Simulation summary

crystal & symmetry & case & theory & remark & result \\
\hline
CuAu-I ordered InGaAs$_{2}$ & P$\bar{4}$m2 & antimony on the gallium site, ordered alloy, lowest-energy configuration for each charge state & DFT-HSE06 & not checked against measurements & lowest principal value of the elastic dipole tensor for q = +1, E$_{F}$ = E$_{VBM}$ (positive = expansive) 5.6 eV; intermediate principal value of the force dipole tensor (elastic dipole, positive for dilation of the crystal) in the +1 charge state, E$_{F}$ at the valence band top 9.0 eV; largest eigenvalue of the defect force-dipole tensor at charge +1, with the Fermi level at the valence band edge (positive when the defect expands the lattice) 9.0 eV \\
pristine (001) facet of monoclinic-phase ZrO$_{2}$ & - & ordered monolayer of the sulfonic acid C12H26O3S (R-SO3H → RSO3* + H*, R = dodecyl, H* on a surface anion) & rev-vdW-DF2 & this kind of calculation missed its lab check; at one density or more, includes a rearrangement of the surface & surface coverage giving the lowest energy per molecule, out of 2.48 and 3.73 3.73 molecules/nm² \\
bare Si0.5Ge0.5(100), with buckled dimers (p(2×2)) & - & Cl atom (bonded to Si of the surface) of reacted SiH2Cl2 (split into ClH2Si (on Ge) and Cl (on Si)), coverage 0.82 per nm² & r2SCAN on r2SCAN+rVV10 geometries & one random arrangement of the alloy; other products may be lower & ground-state Bader charge of Cl -0.76 e; Bader charge of Cl with the core hole (hole charge included) -0.03 e; adsorbate Bader electron gain in the core-hole state (overstates charge transfer) 0.19 \\
C1 Ta1 & Fm$\bar{3}$m & antimony on the tantalum site, chemical-potential range limited by precipitation of the pure elements or by vacancies forming spontaneously, without other compounds as competing phases & optB86b-vdW on r2SCAN geometries & not checked against measurements & solution energy of Sb under Ta-rich conditions, relative to bulk Sb 5.49 eV; solution energy of Sb under C-rich conditions, relative to bulk Sb 4.90 eV \\
rhombohedral YOF & R$\bar{3}$m & iridium on the yttrium site & G0W0@r2SCAN + r2SCAN relaxation energies & spin-orbit coupling matters here, and is left out; less sure for a partly filled d or f shell; a charge may not be stable; the host's gap may be too narrow; not converged with the cell's size; not checked against measurements & double donor level (2+/+) above E$_{v}$ 2.62 eV \\
gaseous MgCp(SiMe3) & - & name: (cyclopentadienyl)(trimethylsilyl)magnesium & ωB97M-V without VV10//ωB97X-D3(BJ) & not checked against measurements & static isotropic electronic polarizability α$_{iso}$ 22.4 Å^3 \\
Ba/W co-doped tetragonal ZrO$_{2}$ (P42/nmc) with 3.12% Ba and 3.12% W on the cation sites & - & stress-free, Zr$_{30}$BaWO$_{64}$ SQS supercell, one configuration & DFT (LDA) & the same calculation in r2SCAN+rVV10 missed its lab check; functionals disagree widely & ε$_{r}$^S (static, mean) 40.9; lowest principal static dielectric constant at constant strain 23.6; median principal value of the static relative permittivity tensor, constant strain 42.9; largest principal static dielectric constant at fixed strain 56.2 \\
a-SiO$_{2}$ (4.1 OH/nm²) & - & reaction O-H* + O-Si(OH)3* → (O)2Si(OH)2* + H2O (condensation; following O-H* + SiCl4 → O-SiCl3* + HCl and then O-SiCl3* + H2O → O-SiCl2(OH)* + HCl and then O-SiCl2(OH)* + H2O → O-SiCl(OH)2* + HCl and then O-SiCl(OH)2* + H2O → O-Si(OH)3* + HCl; the grafted Si is bonded to one O of the surface), computational cell spanning 1.45 nm^2 & transition-state theory on r2SCAN+rVV10 & not checked against measurements; one patch of a glass that a learned potential made & common logarithm of the barrier-crossing rate coefficient in s⁻¹ at 100 °C -2.5; common logarithm of the barrier-crossing rate coefficient in s⁻¹ at 200 °C 0.5; common logarithm of the barrier-crossing rate coefficient in s⁻¹ at 300 °C 2.4; common logarithm of the barrier-crossing rate coefficient in s⁻¹ at 400 °C 3.8 \\
zircon-type HfSiO$_{4}$ & - & hydrogen–nitrogen defect pair (H$_{i}$–N$_{O}$), lowest-energy structure taken separately for each charge & DD-r2SCAN & not checked against measurements & transition level (2+/0) above E$_{v}$ 1.79 eV; rate of change with pressure of E$_{T}$ − E$_{V}$ for the (+2/0) level -4 meV/GPa; pressure coefficient of the (+2/0) transition level relative to the conduction band, as depth below the CBM 28 meV/GPa \\
a-InGaZnO$_{4}$ (cooling rate 270 K/ps) & - & O atom (bonded to 1 Ga and 3 Zn; to 1 Ga and 2 Zn without the defect; 3.19 Å from the defect) at an O vacancy with one H 4.0 Å away (charge +1; as H on metal; the missing O was bonded to 1 In and 2 Zn; the metals nearest to the vacant site are Zn at 1.8 Å, In at 2.2 Å, Zn at 2.3 Å, In at 2.8 Å and Ga at 3.1 Å) & DFT-r2SCAN & not checked against measurements; a learned potential made the glass; includes a lasting rearrangement of the glass; without the cell's charged background, about 0.2 eV higher per unit of positive charge; with the core hole its sign may differ & initial-state O 1s binding energy relative to the average for oxygen in the defect-free film 0.15 eV; initial-state contribution to the O 1s binding energy shift, referenced to the same atom with no defect present 0.40 eV \\
elementary reaction Mo(C$_{6}$H$_{6}$)(CO)$_{3}$(ads) → Mo(cyclo[CCHCHCHCHCH])(CO)$_{3}$(ads) + H(ads) on Mo(110) bearing 9.1 pre-adsorbed CO per nm² & - & periodic surface cell of 1.75 square nanometres & harmonic transition-state theory on RPBE//rev-vdW-DF2 & the barrier may be too high, as the path starts above the reactants' lowest state; any barrier to entering the layer is left out; may be too fast, as any rise to the separated fragments isn't counted & decadic logarithm of the reactive sticking coefficient at 300 °C in the absence of blocking by the layer -24.2 \\
surface reaction Si$_{3}$H$_{8}$* → SiH$_{3}$SiHSiH$_{3}$* + H* on the (110) face of CsCl-type RuSi with mixed Ru–Si termination and 2.1 preadsorbed C(CH2)3 per nm² & - & 0.97 nm² cell, tmm: trimethylenemethane & optB88-vdW//rev-vdW-DF2 & the same calculation in rev-vdW-DF2 missed its lab check on clean surfaces' barriers; the barrier may be far too high, as the path may not begin at the reactant's lowest pose; the clean surface was searched harder than the layer & coverage-induced shift of the transition-state energy from its clean-surface value, both relative to the gas phase 0.74 eV \\
diamond (C) & - & sulfur–oxygen defect pair (S$_{C}$–O$_{C}$), charge +1, spin 1/2, about Cs symmetry, nucleus: C with 4 C at 1.54 to 1.55 Å, 2.51 Å from the atom with the most spin, mean of 2 alike & r2SCAN on HSE06 geometries & in a test radical the isotropic part was over 25% off the all-electron value & carbon-13 contact hyperfine coupling 16.3 MHz; ¹³C anisotropic hyperfine parameter b (A∥ = a + 2b) 1.50 MHz \\
MgO & Fm-3m & Ti on Mg's site next to interstitial H, charge 0, spin 1/2, about Cs symmetry, nucleus: O with 5 Mg at 2.00 to 2.25 Å, 1 H at 2.01 Å and 1 Ti at 2.18 Å, 2.18 Å from the atom with the most spin & PBEsol on HSE06 geometries & - & ¹⁷O isotropic hyperfine coupling constant 4.71 MHz; A$_{dip}$(¹⁷O) (A∥ = A$_{iso}$ + 2A_dip) -5.28 MHz; spin density integrated over the atom's Voronoi cell 0.031 electrons \\
gas-phase dissociative ionization e⁻ + GeH3(NMe2) → GeH3 + NMe2⁺ (rearranged) + 2 e⁻ & - & - & PBE0-D3(BJ)//ωB97X-D3(BJ) & not checked against measurements & thermodynamic threshold (T = 0 K) 8.76 eV \\
Al3 Ru2 & I4/mmm & bromine hopping between interstitial positions, slowest direction, parallel to [001] & RPBE + harmonic transition-state theory on rescaled r2SCAN geometries and vibrations & not checked against measurements; the small cell strains the interstitial, raising its energy; the small cell strains the saddle, raising its energy; most of the impurity would be trapped at vacancies, so a measured diffusivity would be lower; reaching this path from the most stable site may cost more & common logarithm of the diffusion constant in m² s⁻¹ at 100 °C -43.7; common logarithm of the diffusion constant in m² s⁻¹ at 400 °C -26.7; common logarithm of the diffusion constant in m² s⁻¹ at 800 °C -18.9; diffusion E$_{a}$ (local Arrhenius slope, 400 °C) 2.81 eV; log10 D$_{0}$ (D$_{0}$ in m²/s, T = 400 °C) -5.6 \\
reaction Si2H6* → SiH3SiH2* + H* on Si-terminated tetragonal MoSi2(112) precovered with 3.6 (Cp) per nm² & - & periodic surface cell of 1.65 square nanometres & harmonic transition-state theory on rev-vdW-DF2 & this method missed its lab check on clean surfaces' barriers; the layer rearranges into a higher form than its reference, and a lower one may exist; the search may have missed a lower arrangement of the layer & decadic logarithm of the forward rate coefficient in s⁻¹ at 200 °C -0.1; decadic logarithm of the forward rate coefficient in s⁻¹ at 300 °C 1.9; decadic logarithm of the forward rate coefficient in s⁻¹ at 400 °C 3.3; log10 of the reverse rate coefficient in s⁻¹ per surface site at 300 °C, for unit coverages of the reacting species 4.4; decadic logarithm of the reactive sticking coefficient at 300 °C in the absence of blocking by the layer -10.8 \\
amorphous In-Zn-O with In:Zn = 1:2 & - & Zn atom (neighbours O at 1.94, 1.99, 2.01 and 2.41 Å; H at 1.63 Å; nearest metal In at 2.95 Å; 1.63 Å from the defect) at an O vacancy with one H 2.6 Å away (charge -1; as H on metal; the missing O was bonded to 2 In and 1 Zn; the metals nearest to the vacant site are Zn at 1.7 Å, In at 1.7 Å, In at 1.9 Å, In at 3.2 Å and Zn at 3.7 Å) & HSE06 on r2SCAN geometries & such values missed their lab check; a learned potential made the glass; metals trap two of the electrons, and in HSE06 such forms are almost never as stable as charge +1 & zinc-67 quadrupolar coupling C_Q -8.9 MHz; asymmetry parameter η of the electric field gradient tensor 0.72 \\
elementary step CH$_{3}$CH$_{2}$OH* → CH$_{2}$CH$_{2}$OH* + H* on Cl-covered Ru(0001) with 5.9 preadsorbed Cl atoms per nm² & - & periodic surface cell of 1.02 square nanometres & harmonic transition-state theory on r2SCAN+rVV10//rev-vdW-DF2 & the same calculation in rev-vdW-DF2 missed its lab check on clean surfaces' barriers; the barrier may be too high, as the path starts above the reactants' lowest state & decadic logarithm of the forward rate coefficient in s⁻¹ at 200 °C 4.4; decadic logarithm of the forward rate coefficient in s⁻¹ at 300 °C 5.6; decadic logarithm of the forward rate coefficient in s⁻¹ at 400 °C 6.4; log10 of the reverse rate coefficient in s⁻¹ per surface site at 300 °C, for unit coverages of the reacting species 7.8 \\
β-Si$_{3}$N$_{4}$(0001) with NH$_{2}$ and NH coverages of 6.0 and 6.0 nm⁻² & - & band of the rock of NH2 bonded to Si (mixed with the wag of NH2 bonded to Hf and Si; the higher in wavenumber of 2 such; 2 modes per cell) at the reacting site after the step N-H* + HfBr4 → N-HfBr3* + HBr, slab model with a cell area of 1.5 nm² & r2SCAN+rVV10 & such values missed their lab check in r2SCAN+rVV10; the product may have lower forms & harmonic vibrational frequency of the band's lowest mode 886 1/cm; harmonic wave number of the uppermost mode in the band 902 1/cm; harmonic frequency ω seen with the IR field perpendicular to the surface plane 902 1/cm; harmonic vibrational frequency (E ∥ surface) 894 1/cm \\
4H-SiC & - & chlorine–beryllium defect pair (Cl$_{C}$–Be$_{Si}$), 4H polytype, charge +1, on the C site with 4 Si at 1.89 Å and the Si site with 4 C at 1.89 to 1.90 Å, atom: Be with 3 C at 1.80 to 1.81 Å and 1 Cl at 2.25 Å, part of the defect & PBEsol ΔSCF on r2SCAN geometries & such values missed their lab check, which had only other elements & Be 1s binding energy minus that of beryllium substituting for silicon in charge state -2 1.78 eV \\
ZnS & F-43m & Sc on Zn's site at the intrinsic stacking fault on (111), charge +1 & PBEsol on r2SCAN geometries & not checked against measurements & dopant segregation energy at the site closest to the fault plane, taken from the side of the polar fault with the lower dopant energy, negative values meaning segregation is favored -0.053 eV \\
BMe3 adsorbed on bare monoclinic HfO2(-111) & - & coverage 0.76 × 10¹⁴ cm⁻², molecular state & r2SCAN+rVV10 & - & Bader charge on the adsorbate (net, positive for electron loss) 0.02 e; adsorbate-induced shift of the vacuum level -0.17 eV \\
gas-phase ligand exchange Ni(acac)2 + SiH3N(CH3)2 → Ni(N(CH3)2)(acac) + SiH3OC(CH3)(CHC(CH3)(O)) & - & acac: acetylacetonate & ωB97X-D3(BJ) & a ground state's spin is unsure & entropy of reaction at 298 K and 1 bar 6.6 J/(mol K); ΔZPVE from reactants to products 0.7 kJ/mol \\